r²SCAN run on amorphous phase of TaB2, without spin, neighbours within 0.45 Å of the summed covalent radii (remark: a learned potential made the glass) finished: average B-B interatomic distance between neighbors = 1.78 Å, mean B-Ta distance = 2.45 Å, average Ta-Ta interatomic distance between neighbors = 3.17 Å
ωB97M-V//ωB97X-D3(BJ) run on gaseous Nb(SH)4, name: tetrakis(sulfanyl)niobium (remark: not checked against measurements; spin-contaminated) finished: vertical electron affinity = 1.63 eV
LAK on r2SCAN geometries run on a-InGaZnO4 at a low density of 5.53 g/cm³, O atom (bonded to 2 In and 1 Zn; 3.81 Å from the defect) at an O vacancy (charge 0; the missing O was bonded to 3 In and 1 Ga; nearest metals In at 2.2 Å, Ga at 2.2 Å, In at 2.4 Å, In at 2.8 Å and In at 3.0 Å) (remark: such values missed their lab check; a learned potential made the glass) finished: ¹⁷O C_Q = 4.01 MHz
LAK on r2SCAN geometries run on Tl-doped SiGe (F-43m, 7.3×10²⁰ cm⁻³, 3.12% of Si sites substituted), ordered alloy, periodic array of neutral dopants, at the undoped r2SCAN lattice, no spin-orbit coupling (remark: not checked against measurements; the mass is rough, as the band is strongly mixed) finished: band velocity renormalization v/v_undoped at the Fermi surface (corrected for Brillouin-zone folding) = 0.95
RPBE//r2SCAN+rVV10 run on H/Si(001)-(2×1), reaction Si2H6(g) + H* → SiH3* + SiH4(g) (exchange with a surface group; the molecule's Si atom gives one of its own H atoms to the leaving group, and takes the surface's) at a surface Si atom, 2.36 nm² cell (remark: not checked against measurements) finished: E_ads of the unreacted molecule (negative = bound) = 0.39 eV, energy of the separated products relative to the separated reactants = -0.11 eV, product-complex energy relative to the separated reactants (products adsorbed, not yet desorbed) = 0.08 eV, energy of desorption of the gaseous product = -0.18 eV
r2SCAN-D4/SMD//B3LYP-D4 run on the aqueous oxidation of the Ge-Si bond of Ge(SiH3)2F-SiH3 (a cluster model of SiGe) by HO2⁻, 3 further explicit waters, etchant at 1 mol/L, multistep oxidation (remark: this method missed its lab check; ωB97M-V's barriers for Ge and SiGe are far above those from measured etch rates) finished: activation free energy at 25 °C (largest rise from the reactants or any earlier minimum, on or off the pathway) = 20.8 kJ mol⁻¹, log10 of the per-bond transition state theory rate in s⁻¹ at 25 °C in 1 M etchant = 9.2
r²SCAN run on Ti2N [No. 136], Li diffusing interstitially (remark: not checked against measurements) finished: highest saddle-point energy along the Li diffusion path relative to bulk Li = 3.63 eV
RPBE ΔSCF on r2SCAN+rVV10 geometries run on Ru(0001)-p(2×2)-O (θ = 1/4, hcp sites), surface O atom (bonded to Ru, and to Si of the adsorbate; 0.9 Å above the adsorbate-free surface's top heavy atom) beside reacted SiH3 (split into SiH2 (on O and Ru) and H (on Ru)), coverage 0.99 per nm² (remark: its lab check passed, but had no case like this; other products may be lower) finished: binding energy of the O 1s photoemission line (zero at the Fermi level, calibrated using one measured line) = 529.10 eV
transition-state theory on optB88-vdW//r2SCAN+rVV10 run on pristine TiN(100), reaction [C6H6N]* + RuCp2 → C5H5* + [C6H6N]Ru(C5H5) (RuCp2 = bis(cyclopentadienyl)ruthenium) at a full inhibitor layer of aniline (bound by aniline → C6H6N* + ½ H2; 4.5 per nm²), 1.78 nm² cell, gas at 10 Pa (remark: not checked against measurements; from a constrained structure, not a true saddle; its electronic state is in doubt; the final products' energy is unknown; with estimated vibrations) finished: log10 of the site-normalised net rate (s⁻¹) at 150 °C, parallel reactions not considered = -50.8, log10 of the site-normalised net rate (s⁻¹) at 250 °C, parallel reactions not considered = -41.0, log10 of the site-normalised net rate (s⁻¹) at 350 °C, parallel reactions not considered = -34.4
r2SCAN on PBEsol geometries run on PtSi [Pnma], antisite disorder, long-range order parameter 0.90, where 1 is ordered and 0 random (remark: the perfect host distorts too) finished: approximate Si share of the projected DOS at the Fermi level = 23 %, approximate Pt share of the projected DOS at the Fermi level = 77 %
r²SCAN run on Ga2O3 (amorphous), O atom (of a hydroxyl; neighbours Ga at 1.90 Å (which has 4 O), Ga at 1.91 Å (5 O); H at 1.014 Å; 1.01 Å from the defect) at an O vacancy holding two H (charge +2; as one H on metal and a hydroxyl; the missing O was bonded to 4 Ga; nearest metals Ga at 1.8 Å, Ga at 2.1 Å, Ga at 2.2 Å, Ga at 2.4 Å and Ga at 3.3 Å) (remark: such values missed their lab check; a learned potential made the glass) finished: ¹⁷O C_Q = 5.42 MHz, η_Q = 0.39
harmonic transition-state theory on rev-vdW-DF2 run on MoBr4* + Si* -> MoBr3* + SiBr* step on the Si-terminated tetragonal MoSi2(112) slab (remark: this method missed its lab check on barriers; the surface itself rearranges; a lower path, on which other bonds change too, may exist) finished: log10 of the backward rate constant in site⁻¹ s⁻¹ at 300 °C and unit coverages = -8.4
transition-state theory on ωB97M-V//PBE0-D3(BJ) run on gas-phase reaction Ti(nPr)(OMe)3 → TiH(OMe)3 + propene (remark: not checked against measurements) finished: lg(k∞/s⁻¹) at T = 200 °C = -3.8, lg(k∞/s⁻¹) at T = 300 °C = -0.9, lg(k∞/s⁻¹) at T = 400 °C = 1.2
r²SCAN run on monoclinic HfO2 [No. 14], O–O complex (O_i–O_i), charge -2, C1 symmetry, local vibrational mode: the only one, mainly a stretch of O-O finished: proportion of the vibrational mode's kinetic energy carried by one atom of the defect's oxygen pair = 0.50, fraction of the mode's kinetic energy on the other of the two defect O atoms = 0.47
r²SCAN run on GaN (P63mc) with Zn on 2.78% of the Ga sites (1.2×10²¹ cm⁻³), periodic array of neutral dopants, at the undoped r2SCAN lattice, no spin-orbit coupling (remark: not checked against measurements) finished: E_V − E_F (undoped host with the same number of holes in jellium) = 0.159 eV
transition-state theory on optB88-vdW//r2SCAN+rVV10 run on bare (111) face of copper, reaction Ru(EtCp)2 → C14H17Ru* + H* (by C-H scission; Ru(EtCp)2 = bis(ethylcyclopentadienyl)ruthenium) at a full inhibitor layer of methanethiol (bound by MeSH → CH3S* + ½ H2; 6.1 per nm²), 1.48 nm² cell, gas at 10 Pa (remark: not checked against measurements; a surface atom is drawn up, over an unknown barrier; an unconfirmed saddle; with estimated vibrations) finished: log10 of the reverse rate constant in s⁻¹ at 250 °C = 6.6
r2SCAN+rVV10 run on amorphous SiO2 surface with an OH density of 4.1 nm⁻², bis(cyclopentadienyl)dimethylhafnium adsorbed, 1.45 nm² cell (remark: not checked against measurements; one patch of a glass that a learned potential made; the slab has a lower form) finished: molecular ΔE_ads (negative for binding) = -1.20 eV
r2SCAN + Kubo-Greenwood on PBEsol geometries run on amorphous Ir65O35, melt-quenched, atoms at rest (remark: this method missed its lab check on glasses; its elements have begun to separate, so it may depend on the cell's size; a learned potential made the glass) finished: residual resistivity = 169 μΩ-cm
HSE06 (relaxed in HSE06) run on peroxide O-O dimer (self-trapped holes, defect charge +2) in amorphous Ga-Zn-O (1:5 Ga:Zn), on atoms within a few Å of an O site at the top of the valence band, originally bonded to Zn at 1.91 Å, Zn at 1.92 Å, Zn at 2.06 Å, Zn at 2.08 Å, Fermi level at the conduction band minimum, against the perfect film (remark: a learned potential made the glass; not checked against measurements, and a related check on crystals missed; one site in one model) finished: E_form, charge state +2 = 4.24 eV
r²SCAN run on amorphous In-Ga-Zn-O (In:Ga:Zn = 3:1:1), Ga atom (bonded to 4 O; 3.16 Å from the defect) at interstitial H (charge +1; as a hydroxyl; nearest metals In at 2.6 Å, Zn at 2.7 Å, In at 2.7 Å, Ga at 2.7 Å and In at 2.8 Å) (remark: not checked against measurements; a learned potential made the glass; without the cell's charged background, about 0.2 eV higher per unit of positive charge; with the core hole its sign may differ) finished: Ga 1s binding energy shift without final-state effects, relative to the Ga average in the defect-free film = 0.35 eV, initial-state ΔBE(Ga 1s) vs. the same atom without the defect = 0.03 eV
RPBE//rev-vdW-DF2 run on atomic Al adsorbed on Al/Co-terminated CoAl(110) (remark: the same calculation in rev-vdW-DF2 missed its lab check) finished: formation energy relative to Al(s) = -0.34 eV
LDA + Kubo-Greenwood on PBEsol geometries run on Ta2N [P-3m1], randomly placed Ta vacancies, 6.1 per 100 lattice sites, or 9% of the Ta sites, atoms at rest, averaged over directions (remark: not checked against measurements) finished: residual resistivity ρ_0 = 124 μΩ-cm, residual resistivity per unit defect concentration = 20 μΩ cm per % of sites
transition-state theory with Eckart tunneling on ωB97M-V//ωB97X-D3(BJ) run on metathesis reaction SiH3N(CH3)2 + SiH2I2 → SiH3I + SiH2IN(CH3)2 in the gas phase (remark: not checked against measurements) finished: log10 k_HPL at 100 °C (k in cm³/molecule/s) = -23.0, log10 k_HPL at 200 °C (k in cm³/molecule/s) = -21.5, log10 k_HPL at 300 °C (k in cm³/molecule/s) = -20.5, log10 k_HPL at 400 °C (k in cm³/molecule/s) = -19.8
rev-vdW-DF2 run on (NH2 + H)/AlN(10-10) at full coverage (one NH2 atop each surface Al, one H atop each surface N), band of the Al-N stretch of NH bonded to Al and Hf (mixed with the motion of the slab's own bonds; one mode per cell) at the reacting site after the step N-H* + Hf(NMe2)4 → N-Hf(NMe2)3* + HNMe2, 0.9 nm² cell (remark: not checked against measurements; the product may have lower forms) finished: surface-normal component of the infrared intensity per cell = 51 km/mol